{"formula": "PbHg₂F₆", "sg": "P321, No. 150", "xc": "G0W0@r²SCAN", "minimum direct band gap E_g (G0W0 on r2SCAN) [eV]": 4.78, "ΔE_g (direct minus fundamental, G0W0 from r²SCAN) [eV]": 1.05}
{"formula": "ScAl₃N₄", "sg": "Pm3̄m, No. 221", "xc": "r2SCAN", "volume per atom [A^3/atom]": 9}
{"formula": "CoSn₂O₆", "sg": "P3̄m1, No. 164", "xc": "r²SCAN+U+rVV10", "remark": "the magnetic order is undecided", "net magnetic moment μ [μB per atom]": 0.1}
{"formula": "Mn₃PdP₄(011) slab", "sg": "P2₁/m, No. 11", "xc": "r2SCAN", "vacuum work function [eV]": 5.2}
{"formula": "LaAgMgSe₃", "sg": "R3m, No. 160", "xc": "r²SCAN+rVV10", "formation enthalpy [eV per atom]": -1.4}
{"formula": "CoPd₇Se₈", "sg": "P4̄, No. 81", "xc": "r2SCAN", "formation enthalpy [eV per atom]": -0.3}
{"formula": "Na₂SO₄", "sg": "Pnma, No. 62", "xc": "r2SCAN", "K_0 [GPa]": 47, "experiment": "Na2SO4 (thenardite, Fddd): bulk modulus 43.4 GPa (single crystal, 298 K, adiabatic)"}
{"formula": "K₈Sr₂W₄ReO₂₀(AsO₄)", "sg": "P1, No. 1", "xc": "HSE06", "net magnetic moment μ [μB per atom]": 0.0}
{"formula": "Lu₂Cu₂O₇", "sg": "Fd3̄m, No. 227", "xc": "r²SCAN+U", "density [g/cc]": 8.23, "energy above the lowest-energy combination of other phases [meV per atom]": 179, "DOS at E_F [per eV per atom]": 0.32}
{"formula": "ZrW2O7", "sg": "C2/c", "xc": "r²SCAN+rVV10", "formation enthalpy [eV per atom]": -2.6}
{"formula": "CoWO₃(SeO₄)", "sg": "P2₁, No. 4", "xc": "r²SCAN+U+rVV10", "formation enthalpy [eV per atom]": -1.4}
{"formula": "NaTlBr₂F₂", "sg": "R3̄m, No. 166", "xc": "r2SCAN", "volume per atom [A^3/atom]": 21}
{"formula": "Bi₂MnSnS₆", "sg": "P2₁/c, No. 14", "xc": "r²SCAN+rVV10", "theoretical E_g (direct) [eV]": 1.01}
{"formula": "CsLi2As", "sg": "I41/amd", "case": "(312) surface", "xc": "r2SCAN", "remark": "perhaps lowered by a distortion", "surface energy [J/m²]": 0.3}
{"formula": "Sc₃Se₃S", "sg": "P2₁/m, No. 11", "xc": "r²SCAN+rVV10", "density [g/cc]": 4.39, "energy above the lowest-energy combination of other phases [meV per atom]": 63, "atomisation energy per atom [eV per atom]": 5.39, "DOS at E_F [per eV per atom]": 0.33}
{"formula": "chalcopyrite MgSnP₂", "xc": "r²SCAN+rVV10", "net magnetic moment μ [μB per atom]": 0.0}
{"formula": "Al₂Si₂O₇", "sg": "P1̄, No. 2", "xc": "r2SCAN", "K_0 [GPa]": 264}
{"formula": "K2HgSn", "sg": "P63/mmc", "xc": "HSE06 with spin-orbit coupling", "theoretical band gap [eV]": 0.4}
{"formula": "Ag3ScGeO5", "sg": "P-1", "xc": "r2SCAN", "formation enthalpy [eV per atom]": -1.6}
{"formula": "Y2ScFe6Os3B6", "sg": "C222", "xc": "r2SCAN", "formation enthalpy [eV per atom]": -0.4}
{"formula": "LiZn2ScS4", "sg": "P-3m1", "case": "(0001) surface", "xc": "r²SCAN+rVV10", "surface energy [J/m²]": 0.6}
{"formula": "AuMoN", "sg": "P3̄m1, No. 164", "xc": "r2SCAN", "volume per atom [A^3/atom]": 14}
{"formula": "LuRhO₃", "sg": "C2/c, No. 15", "case": "no spin", "xc": "r2SCAN", "volume per atom [A^3/atom]": 12}
{"formula": "AgCu₂AsS₄", "sg": "I4̄, No. 82", "xc": "r2SCAN", "shear modulus [GPa]": 25, "elastic modulus (E) [GPa]": 68}